{"formula": "PtCuF6", "sg": "P-1, triclinic", "case": "temperature: 300 K", "xc": "r²SCAN", "median mean free path of heat carriers [nm]": 14, "median group velocity of heat-carrying phonons [km s⁻¹]": 1.9, "median τ of heat-carrying phonons [ps]": 6.4}
{"formula": "In3S4", "sg": "Fd-3m", "xc": "r²SCAN", "intrinsic resistivity at 300 K [micro-ohm cm]": 150}
{"formula": "SbSiTe3", "sg": "R-3, rhombohedral", "xc": "r²SCAN and r²SCAN+rVV10", "εs": 33}
{"formula": "InAg5F8", "sg": "C2/m, monoclinic", "case": "negative charge carriers (e⁻)", "xc": "HSE06 + SOC", "Seebeck coefficient S at T = 300 K and doping concentration 1e+18 cm⁻³ [μV K⁻¹]": -402, "Seebeck coefficient S at T = 300 K and doping concentration 1e+19 cm⁻³ [μV K⁻¹]": -211, "Seebeck coefficient S at T = 300 K and doping concentration 1e+20 cm⁻³ [μV K⁻¹]": -68}
{"formula": "AlCd2AgO4", "sg": "I-42m, tetragonal", "xc": "r²SCAN", "εs": 13}
{"formula": "CsBO2 (cesium metaborate)", "sg": "R-3c, rhombohedral", "xc": "r²SCAN", "centroid of the Cs-projected phonon DOS [1/cm]": 64, "centroid of the B-projected phonon DOS [1/cm]": 893, "centroid of the O-projected phonon DOS [1/cm]": 481}
{"formula": "Ba3Fe2ZrO9", "sg": "P-3m1", "xc": "r²SCAN+U", "remark": "has imaginary modes", "wavenumber of the most imaginary phonon mode [1/cm]": -101}
{"formula": "La3O3S", "sg": "R-3", "xc": "r²SCAN", "maximum phonon frequency [1/cm]": 499, "maximum ωLO(Γ) [1/cm]": 494, "first moment of the normalized phonon density of states [1/cm]": 230, "TD derived from the average phonon frequency [K]": 442, "widest phononic band gap [1/cm]": 0, "zero-point vibrational energy [meV per atom]": 42.8}
{"formula": "ordered GaSb0.75As0.25", "sg": "P-43m, cubic", "case": "Sb 3d core level, reference: antimony, in space group 166", "xc": "r²SCAN", "core-level-to-VBM binding energy difference [eV]": 527.71, "core-level binding energy shift [eV]": -0.49, "initial-state CLS [eV]": -0.87, "final-state part of the XPS binding energy shift [eV]": 0.38}
{"formula": "Lu2GeO5", "sg": "Pnma, orthorhombic", "case": "temperature: 600 K", "xc": "r²SCAN", "lattice thermal conductivity (kL) [W m-1 K-1]": 4.5, "monoisotopic lattice thermal conductivity [W m-1 K-1]": 4.5, "lattice thermal conductivity κL for 100 nm grains [W m-1 K-1]": 3.1, "thermal diffusivity due to phonons [mm²/s]": 1.5, "isochoric heat capacity Cv [MJ/(m³ K)]": 3.08, "anharmonic linewidth/frequency (heat-capacity-weighted, %)": 4.7}
{"formula": "GaSr3P3", "sg": "Cmce, orthorhombic", "case": "valence-band holes", "xc": "r²SCAN + SOC", "remark": "The undoped crystal's own electrons and holes change the coefficient by 10 μV/K or more up to 10¹⁸ per cm³ at 900 K, and the second set's often at heavier doping and lower temperature too. Those values hang on the gap, and on giving electrons and holes the same relaxation time. r2SCAN usually makes a gap too narrow. HSE06 gives these bands a gap of 1.37 eV", "maximum PF/τ at 300 K with a Seebeck coefficient of at least 100 μV/K in magnitude [×10¹⁰ W/(m K² s)]": 7.2}
{"formula": "KLiS", "sg": "P4/nmm", "xc": "r²SCAN", "computed direct band gap [eV]": 3.78}
{"formula": "Zr2TiSnO8", "sg": "P2", "xc": "r²SCAN", "refractive index for polarisation parallel to the b-axis": 2.155, "refractive index with the optical electric field at polar angle 58° from the z-axis and azimuthal angle 180° from the x-axis": 2.242, "refractive index with the optical electric field at polar angle 32° from the z-axis and azimuthal angle 0° from the x-axis": 2.263}
{"formula": "Mo2ZnO7", "sg": "P21, monoclinic", "case": "negative charge carriers (e⁻)", "xc": "r²SCAN + SOC", "remark": "The electrons are so heavy that they may hop rather than move in bands, which the calculation assumes", "Seebeck coefficient S at T = 300 K and doping concentration 1e+18 cm⁻³ [μV K⁻¹]": -750, "Seebeck coefficient S at T = 300 K and doping concentration 1e+19 cm⁻³ [μV K⁻¹]": -551, "Seebeck coefficient S at T = 300 K and doping concentration 1e+20 cm⁻³ [μV K⁻¹]": -354, "Seebeck coefficient S at T = 300 K and doping concentration 1e+21 cm⁻³ [μV K⁻¹]": -164}
{"formula": "CeB2O4Cl", "sg": "P-1", "xc": "r²SCAN+U and HSE06", "strongest IR peak position [1/cm]": 1385, "integrated molar absorption coefficient of the strongest IR band [km/mol]": 2251, "sum of infrared (IR) band intensities [km/mol]": 7347, "ωLO,max [1/cm]": 1570}
{"formula": "half-Heusler SnCoV", "sg": "F-43m, cubic", "case": "negative charge carriers (e⁻)", "xc": "r²SCAN + SOC", "remark": "The undoped crystal's own electrons and holes change the coefficient by 10 μV/K or more up to 10¹⁸ per cm³ at 600 K and up to 10¹⁹ at 900 K, and the second set's often at heavier doping and lower temperature too. Those values hang on the gap, and on giving electrons and holes the same relaxation time", "Seebeck coefficient S at T = 600 K and doping concentration 1e+18 cm⁻³ [μV K⁻¹]": -643, "Seebeck coefficient S at T = 600 K and doping concentration 1e+19 cm⁻³ [μV K⁻¹]": -463, "Seebeck coefficient S at T = 600 K and doping concentration 1e+20 cm⁻³ [μV K⁻¹]": -273, "Seebeck coefficient S at T = 600 K and doping concentration 1e+21 cm⁻³ [μV K⁻¹]": -133}